crystal & symmetry & case & method & remark & hole mass (harmonic mean over directions) [m_e] \\
\hline
LaScY2O6 & P3m1 & - & PBE & doubtful & 1.520 \\
tetragonal MgGeO2 & P4mm, no. 99 & - & PBEsol & doubtful & 1.566 \\
monoclinic Y2SnSiO7 & Cm, no. 8 & in the Y2GeSiO7 lattice & BLYP+U & - & 3.806 \\
CsCu2I3 & Cmcm & +0.75% biaxial strain in the (010) plane & r2SCAN & - & 1.573 \\